{"formula": "2D heterostructure PdS₂/MoSTe", "xc": "r²SCAN+rVV10 with HSE06 band edges", "electron barrier from the lower sheet into the upper [eV]": -0.677}
{"formula": "cubic NbN(100)/TaN(101̄0) [P6̄m2] interface", "xc": "r²SCAN+rVV10", "work of separation [J/m²]": 1.90, "shortest distance across [Å]": 1.96, "contact potential [eV]": -2.22}
{"formula": "cubic GeTe(111)/trigonal Ac₂O₃(0001) interface", "xc": "r²SCAN+rVV10", "work of separation [J/m²]": 0.53, "shortest distance across [Å]": 3.05, "interface dipole [eV]": 0.51}
{"formula": "2D heterostructure SbI₃/In2Se3-tet", "xc": "r²SCAN+rVV10 with HSE06 band edges", "electron barrier from the lower sheet into the upper [eV]": -0.034}
{"formula": "Al₀.₇Ti₀.₃O₁.₄₁N₀.₁₆/GaN interface", "xc": "r²SCAN with hybrid band edges", "remark": "a learned potential made the glass", "hole barrier [eV]": 0.635}
{"formula": "junction between AlAs₁₋ₓPₓ (x = 0.5625) and AlAs₁₋ₓPₓ (x = 0.6875) on GaAs(001)", "xc": "HSE06 with spin–orbit coupling", "electron barrier from the first layer into the second [eV]": -0.054, "hole barrier from the first layer into the second [eV]": 0.033, "calculated first layer's gap [eV]": 1.902, "calculated second layer's gap [eV]": 1.880}
{"formula": "hexagonal InN(101̄0)/cubic Si(110) interface", "xc": "r²SCAN+rVV10", "work of separation [J/m²]": 2.47, "shortest distance across [Å]": 1.78, "interface dipole [eV]": -0.75}
{"formula": "orthorhombic PtGeSe(010)/cubic NbRuSb(100) heterostructure", "xc": "r²SCAN+rVV10 with HSE06 band edges", "valence offset (film less substrate) [eV]": -0.01, "conduction offset (film less substrate) [eV]": -0.10}
{"formula": "tetragonal BaCu₂O₂(001)/cubic AlP(110) heterostructure", "xc": "r²SCAN+rVV10 with HSE06 band edges", "valence offset (film less substrate) [eV]": 0.53, "conduction offset (film less substrate) [eV]": 0.84}
{"formula": "orthorhombic CaAg(010)/orthorhombic Cu₂MgSiSe₄(110) interface", "xc": "r²SCAN+rVV10", "remark": "this method failed a lab check: work of separation", "work of separation [J/m²]": 0.74}
{"formula": "R-3m RbLaS2(0001) on Fm-3m ZrO2(111)", "xc": "r²SCAN+rVV10 with HSE06 band edges", "valence offset (film less substrate) [eV]": 4.33, "conduction offset (film less substrate) [eV]": 2.76}
{"formula": "cubic GeTe(100)/6H SiC(101̄0) interface", "xc": "r²SCAN+rVV10", "shortest distance across [Å]": 2.05}